Simulation summary

Mo10WTi3Ta2 (No. 47) by PBEsol => aggregate compressional wave velocity VP 5.673 km/s, polycrystalline shear wave velocity 2.789 km/s, θD^el 373.6 K
GaAuCa2 (No. 225) by MACE-MPA-0 (machine-learned potential) => aggregate compressional wave velocity VP 3.385 km/s, polycrystalline shear wave velocity 1.862 km/s, θD^el 212.2 K
Pb2CN2BrCl (No. 8) by PBEsol => aggregate compressional wave velocity VP 2.963 km/s, polycrystalline shear wave velocity 1.474 km/s, θD^el 176.2 K
AgCoRu2 (No. 156) by PBEsol => aggregate compressional wave velocity VP 5.589 km/s, polycrystalline shear wave velocity 2.937 km/s, θD^el 410.3 K
Co4MoNbTi6 (No. 139) by PBEsol => aggregate compressional wave velocity VP 5.945 km/s, polycrystalline shear wave velocity 2.702 km/s, θD^el 378.5 K
Mn8Nb2TiZr (No. 156) by PBEsol => aggregate compressional wave velocity VP 6.303 km/s, polycrystalline shear wave velocity 2.736 km/s, θD^el 393.0 K
Cu2I4BrCl (No. 6) by LDA => aggregate compressional wave velocity VP 2.849 km/s, polycrystalline shear wave velocity 1.460 km/s, θD^el 161.5 K
MnInScSe3 (No. 63) by PBEsol (remark: not the ground state) => aggregate compressional wave velocity VP 3.265 km/s, polycrystalline shear wave velocity 1.961 km/s, θD^el 228.9 K
CuNi4 (No. 12) by PBEsol (remark: doubtful: it relaxed to a cell whose proportions differ from the given one's by over 8%) => aggregate compressional wave velocity VP 6.038 km/s, polycrystalline shear wave velocity 3.161 km/s, θD^el 480.2 K
Fe2Pd2Ni5 (C2/m) by r²SCAN => aggregate compressional wave velocity VP 5.632 km/s, polycrystalline shear wave velocity 2.880 km/s, θD^el 420.5 K
Al2Rh3IrW2 (No. 107) by HSE06 => aggregate compressional wave velocity VP 6.042 km/s, polycrystalline shear wave velocity 3.481 km/s, θD^el 479.9 K
AlV4Se8 (No. 216) by PET-OMat-S (machine-learned potential) => aggregate compressional wave velocity VP 4.260 km/s, polycrystalline shear wave velocity 2.483 km/s, θD^el 299.4 K